Calculated properties

Task: estimate the r²SCAN+U result for Hg2PuF4 (C2/m).
Answer: ΔE_f -2.7 eV atom⁻¹

Q: What does r2SCAN meta-GGA give for Ca1 Mg5 Sn6 (Immm)?
A: The ΔE_f is -0.2 eV atom⁻¹.